DFT results

## orthorhombic FeZr₂Hf₄As₂ (space group Amm2), uniaxial strain ∥ [010]: -1%
DFT (r2SCAN) results
volume: 18.8 Å³ per atom

## orthorhombic SnAlZnSc (space group Pmmm)
hybrid DFT (HSE06) results
volume: 18.9 Å³ per atom

## tetragonal TeSe₂ (space group P4₁2₁2)
hybrid DFT (HSE06) results
volume: 31.6 Å³ per atom

## trigonal LaPbNaBr₆ (space group P3)
hybrid DFT (HSE06) results
volume: 29.3 Å³ per atom